r2SCAN meta-GGA run on WCoP2 [#194] finished: modulus of rigidity = 136.2 GPa, tensile modulus = 341 GPa
DFT (PBE) run on Heusler Ni2VGa finished: modulus of rigidity = 35 GPa, tensile modulus = 100 GPa
r2SCAN meta-GGA run on BeB2O4 [#7] finished: modulus of rigidity = 167 GPa, tensile modulus = 396 GPa
r2SCAN meta-GGA run on Gd4N2Se3 [#12] finished: modulus of rigidity = 38 GPa, tensile modulus = 96 GPa
DFT (PBE) run on Ni3Ru2Re2O12 [C2/m] finished: modulus of rigidity = 96 GPa, tensile modulus = 253 GPa
r2SCAN meta-GGA run on La2CuAgSb4 [P-4m2] finished: modulus of rigidity = 32 GPa, tensile modulus = 82 GPa
r2SCAN meta-GGA run on V4GeBC2 [#187] finished: modulus of rigidity = 158 GPa, tensile modulus = 388 GPa
r2SCAN meta-GGA run on Gd3PbC [Pm-3m] finished: modulus of rigidity = 55 GPa, tensile modulus = 134 GPa
r2SCAN+rVV10 run on LaAgGa2 [#63], non-spin-polarized finished: modulus of rigidity = 34.7 GPa, tensile modulus = 91.1 GPa
r2SCAN+rVV10 run on bismuth selenobromide [#62] finished: modulus of rigidity = 9 GPa, tensile modulus = 23 GPa
r2SCAN+rVV10 run on brannerite-type magnesium metavanadate [#12] finished: modulus of rigidity = 52 GPa, tensile modulus = 133 GPa
r2SCAN meta-GGA run on LiAlB4 [#191] finished: modulus of rigidity = 114 GPa, tensile modulus = 267 GPa
r2SCAN meta-GGA run on β-MnO2 [P42/mnm] finished: modulus of rigidity = 119 GPa, tensile modulus = 308 GPa
r2SCAN+rVV10 run on Li4Yb3SnBi2 [I4mm] finished: modulus of rigidity = 24.9 GPa, tensile modulus = 61 GPa
r2SCAN meta-GGA run on lithium niobite [#194] finished: modulus of rigidity = 87 GPa, tensile modulus = 221 GPa
r2SCAN meta-GGA run on antiperovskite Mn3GaC, non-spin-polarized finished: modulus of rigidity = 96 GPa, tensile modulus = 257 GPa
r2SCAN meta-GGA run on CeHfF7 [#4] finished: modulus of rigidity = 25 GPa, tensile modulus = 63 GPa
r2SCAN meta-GGA run on Sc3FeAl3Si2 [#189], non-spin-polarized finished: modulus of rigidity = 88 GPa, tensile modulus = 210 GPa
r2SCAN meta-GGA run on Zr2BeB3 [#187] finished: modulus of rigidity = 190 GPa, tensile modulus = 438 GPa
r2SCAN meta-GGA run on HgNi2SbTe2 [#194] finished: modulus of rigidity = 11 GPa, tensile modulus = 29 GPa
r2SCAN+rVV10 run on chrisstanleyite Ag2Pd3Se4 finished: modulus of rigidity = 25 GPa, tensile modulus = 68 GPa
r2SCAN+U run on Sr2CoTaO6 [#225] finished: modulus of rigidity = 121 GPa, tensile modulus = 300 GPa
r2SCAN meta-GGA run on Zr5Os4Cu [#129] finished: modulus of rigidity = 86 GPa, tensile modulus = 224 GPa
r2SCAN meta-GGA run on MgMnO2(OH)2 [Pm] finished: modulus of rigidity = 100 GPa, tensile modulus = 242 GPa